{"compound": "IrRuCaSi₂", "space_group": "I4̄m2", "system": "neutral vacant Ir site, 25-atom host supercell, chemical potentials taken from the elemental phases", "method": "r2SCAN-L", "remark": "doubtful: it includes the strain energy of another functional's geometry", "formation enthalpy [eV]": 3.0}
{"compound": "Hf3TiO8", "space_group": "P-43m", "system": "neutral Hf interstitial, 24-atom cell, from the pure elements", "method": "PBEsol", "remark": "doubtful: two programs disagree under PBEsol", "formation enthalpy [eV]": 3.0}
{"compound": "Au₂BrI", "space_group": "Cmme", "system": "neutral antisite I on the Br sublattice, 32-atom host supercell, chemical potentials taken from the elemental phases", "method": "PET-OMat-S (machine-learned potential)", "remark": "doubtful: it includes the strain energy of another functional's geometry", "formation enthalpy [eV]": 0.2}
{"compound": "Ga₂IrLa₅", "space_group": "Pbam", "system": "neutral vacant La site (next to 2 Ir), 32-atom host supercell, chemical potentials taken from the elemental phases", "method": "r2SCAN+D3(BJ)", "formation enthalpy [eV]": 2.0}
{"compound": "Sc8P3S4", "space_group": "C2/m", "system": "neutral S vacancy (site 2 of 3), 30-atom cell, from the pure elements", "method": "r2SCAN", "formation enthalpy [eV]": 5.3}
{"compound": "CoTi2Si2", "space_group": "P4/mbm", "system": "neutral Ti vacancy, 30-atom cell, from the pure elements", "method": "MACE-MPA-0 (machine-learned potential)", "formation enthalpy [eV]": 2.6}
{"compound": "TiSrO₃", "space_group": "R3̄c", "system": "neutral vacant Sr site, 40-atom host supercell, chemical potentials taken from the elemental phases", "method": "PBEsol", "formation enthalpy [eV]": 8.8}
{"compound": "Rh7Al", "space_group": "Fm-3m", "system": "neutral Rh vacancy (next to 2 Al and 10 Rh), 32-atom cell, Al-rich", "method": "PBEsol", "formation enthalpy [eV]": 1.8}
{"compound": "PdV₂", "space_group": "Fd3̄m", "system": "neutral antisite vanadium on the Pd sublattice, in the vanadium-rich limit, using a cell of 24 atoms", "method": "N12", "remark": "doubtful: it includes the strain energy of another functional's geometry", "formation enthalpy [eV]": 0.5}
{"compound": "LiCaUF8", "space_group": "I-4", "system": "neutral F vacancy (2-fold site), 33-atom cell, from the pure elements", "method": "PBEsol", "formation enthalpy [eV]": 3.3}
{"compound": "RhAgGeS₄", "space_group": "Imma", "system": "neutral vacant Rh site, 28-atom host supercell, chemical potentials taken from the elemental phases", "method": "AM05", "remark": "doubtful: it includes the strain energy of another functional's geometry", "formation enthalpy [eV]": 4.3}
{"compound": "AgMnSc₂C", "space_group": "P4/mmm", "system": "neutral vacant Sc site, 30-atom host supercell, chemical potentials taken from the elemental phases", "method": "r2SCAN+rVV10", "remark": "not the ground state", "formation enthalpy [eV]": 3.8}